Calculated properties

crystal	symmetry	case	method	remark	result
Ga₄P₂AsSb	R3m	(112̄0) facet, 8.1 Å slab	PBE	-	computed smallest direct gap 1.261 eV
ZrTi4N5	Immm	(001) surface, 15.2 Å film	PBEsol	-	surface formation energy 2.95 J/m²
CoNiSi2	P21	(001) surface, 4.4 Å film	PBEsol	-	near-Fermi-level density of states (DOS, window half-width ≈ 0.2 eV) 0.576 states/eV per atom
Si₃GeSn₂	P3m1	-	revPBE	doubtful: it includes the strain energy of another functional's geometry	formation enthalpy 0.16 eV atom⁻¹
Cd₆Se₅S	P31m	-	LDA	-	computed E_gap 0.49 eV
Pt₄S₃Se₅	P3m1	substitutional niobium impurity at the platinum site (NbPt) (site 4 of 4), 1 out of 12	rev-vdW-DF2	-	energy of substitution -0.69 eV
AlZn₂Ni₃	P4/mmm	-	PBE	-	near-Fermi-level density of states (DOS, window half-width ≈ 0.2 eV) 0.486 states/eV per atom; Voigt–Reuss–Hill shear modulus 48.55 GPa; E_Hill 131.6 GPa; elastic stiffness constant C11 196.3 GPa; elastic stiffness constant C12 115.3 GPa; elastic stiffness constant C13 145.7 GPa
Co₂Mg	P6₃/mmc	(101̄0) facet, 12.3 Å slab	PBEsol	-	E_vac − E_F 3.84 eV
ZrTiN2	R-3m	(10-10) surface, 3.6 Å film	PBE	-	near-Fermi-level density of states (DOS, window half-width ≈ 0.2 eV) 0.716 states/eV per atom
CuIr	P6̄m2	(112̄0) facet, 8.0 Å slab	PBE	doubtful: it includes the strain energy of another functional's geometry	surface formation energy 2.13 J/m²
LaTaN2O	Fmmm	(110) surface, 8.4 Å film	WC	-	ionization potential (IP) 4.55 eV
zinc-blende AlP	F-43m	Se substituting for P, 1 in 16	PBE	-	energy of substitution 0.66 eV
GeSi₅N₈	Pm	substitutional carbon impurity at the nitrogen site (CN) (site 1 of 8), with 12.5% carbon	PBE	-	computed max. energy gap near E_F 2.262 eV; computed energy separation between the highest filled and lowest empty states 0.000 eV
IrRu	-	(0001)-oriented film, t_film ≈ 9 Å, surface ∥ parent {0001}_hex, Ag replacing the outermost Ir	r2SCAN	doubtful: the average over energy may be far from the value at the Fermi level itself, and can even change the other way	near-Fermi-level density of states (DOS, window half-width ≈ 0.2 eV) 0.863 states/eV per atom
In₅P₂Sb₃	Imm2	(100) facet, 8.9 Å slab	LDA	doubtful: it includes the strain energy of another functional's geometry	surface formation energy 0.56 J/m²
WNb₃	Fm3̄m	-	PBE	-	lattice parameter a 6.540 Å